Simulation summary

Within r2SCAN meta-GGA, α-quartz BeF2 [P3121] is found to have an ε(0) of 3.4.
Within r2SCAN meta-GGA, YBiV2O8 [I-4m2] is found to have a largest ω_LO among the polar modes of 947 cm⁻¹.
AgAlGeTe4 [I-4] was studied in r2SCAN+rVV10 and r2SCAN, where its strongest IR peak position equals 315 cm⁻¹, its integrated intensity of the strongest infrared absorption band equals 518 km/mol, its total IR intensity equals 1172 km/mol and its largest ω_LO among the polar modes equals 324 cm⁻¹.
Within r2SCAN + SOC, BiScO4 [Cmmm] (remark: The undoped crystal's own electrons and holes change the coefficient by 10 μV/K or more up to 10¹⁹ per cm³ at 900 K, and the second set's often at heavier doping and lower temperature too. Those values, of which some even have their sign reversed, hang on the gap, and on giving electrons and holes the same relaxation time. r2SCAN usually makes a gap too narrow. HSE06 gives these bands a gap of 1.80 eV) is found to have a thermopower S (undoped, T = 600 K) of -515 μV/K and a thermopower S (undoped, T = 900 K) of -363 μV/K.
Within r2SCAN+U, SrFeRuO6 [P312] is found to have an average on-site IFC (Sr) of 91 N/m, an average on-site IFC (Fe) of 446 N/m, an average on-site IFC (Ru) of 541 N/m and an average on-site IFC (O) of 207 N/m.
La2TiS5 [Pnma] was studied in r2SCAN meta-GGA, where its rms displacement u_rms of S along [100] at T = 298 K equals 0.090 Å, its u_rms(S) along b at 298 K equals 0.083 Å and its u_rms,∥c(S, 298 K) equals 0.087 Å.
CuH10C10P2O2I [C2] was studied in r2SCAN and r2SCAN+rVV10, where its refractive index with the optical electric field at polar angle 24° from the z-axis and azimuthal angle 0° from the x-axis equals 1.717, its refractive index for light polarized along the b axis equals 1.907 and its refractive index with the optical electric field at polar angle 66° from the z-axis and azimuthal angle 180° from the x-axis equals 1.997.
Within r2SCAN meta-GGA, CdBe2Se3 [Fdd2] is found to have a frequency of the highest phonon mode of 536 cm⁻¹, a highest longitudinal-optic mode frequency at the Brillouin zone centre of 536 cm⁻¹, a ⟨ω_ph⟩ of 243 cm⁻¹, a Debye temperature from the mean phonon frequency of 467 K, a maximum phonon gap of 139 cm⁻¹ and a zero-point energy of 45.2 meV/atom.